DFT results

r2SCAN+rVV10 predicts that the etch step (*Si)(*SiH)2SiF + F2(g) → (*SiH)2SiF2 + *SiF (F2 breaking the Si-Si back bond) on Si(110) with a monolayer of H (one on each outermost Si atom) (lateral cell size: 1.25 nm²) has a ΔE_ZPE for forming the product from the separated reactants of 0.08 eV.